Cu$_{3}$AsTe$_{2}$Se$_{2}$ [C2, monoclinic], +3% axial strain in the [001] direction | PBEsol | lowest zone-center optical phonon frequency (negative if imaginary): 55.02 cm-1
MoPb2 [I4/mcm] | r2SCAN+SOC | volume: 22.6 A^3/atom